Computed values

Within PBEsol+DMFT, NbAl2 [P6422, no. 181] is found to have a highest long-lived on-site d-electron moment in the paramagnetic (PM) phase of 0.183 Bohr magnetons, a largest equal-time local magnetic moment of any d shell of 1.792 Bohr magnetons and a ratio of the quasiparticle effective mass to the band mass of 1.120.
Mg2Hg2ZnS5 [R3m] was studied in PBEsol, where its average electron effective mass equals 0.10 mₑ.
Within PBE0, CoGa2S4 [I-4, no. 82] (spins parallel) is found to have a largest local spin magnetic moment μ_spin of 2.473 Bohr magnetons.
Within PBEsol, TiAu4 [I4/m] (-1% biaxial strain in the (001) plane) (remark: doubtful: the average over energy may be far from the value at the Fermi level itself, and can even change the other way) is found to have an electronic DOS in a window of about ±0.2 eV centered on the Fermi energy of 0.700 states/eV per atom.
Within MACE-MPA-0 (machine-learned potential), Sn4Pb2STe5 [P3m1, no. 156] is found to have a ΔEf of -0.36 eV per atom.
Within PET-OMat-S (machine-learned potential), Fe4Ir2GaSn [P-4m2, no. 115] (on the lattice of Fe4Ir2GaGe) is found to have a bulk modulus of 204 GPa.
Ni3Au4 [I4/mmm, no. 139] (-2.4% uniaxial strain along [100]) was studied in PBEsol, where its cell volume per atom equals 14.1 Å³/atom.
TlVF6 [R-3, no. 148] was studied in SevenNet-0 (machine-learned potential) (remark: doubtful: it relaxed to a cell whose proportions differ from the given one's by over 8%), where its lowest optical-branch frequency at the BZ center (negative for an imaginary mode) equals 15.19 1/cm.
Within HISS, Mn3Pt5 [P2/m] (+0.5% biaxial strain in the (001) plane) is found to have a theoretical electronic band gap of 0.00 eV.
InB7P6As2 [P3m1, no. 156] (+1.6% biaxial strain in the (0001) plane) was studied in r²SCAN+D3(BJ), where its cell volume per atom equals 14.0 Å³/atom.
Ni3Co4Ag [Cm] was studied in PBEsol, where its ρ equals 9.618 g/cc, its mean distance to the closest neighbouring atom equals 2.428 angstrom, its cell length a equals 9.249 angstrom, its cell parameter along the b axis equals 2.535 angstrom, its cell length c equals 8.647 angstrom and its interaxial angle β in the conventional cell equals 117.7 degrees.
Within PBEsol, PoSe3 [Im-3m] (+2.25% biaxial strain in the (001) plane, other dimensions held) is found to have a theoretical electronic band gap of 0.00 eV.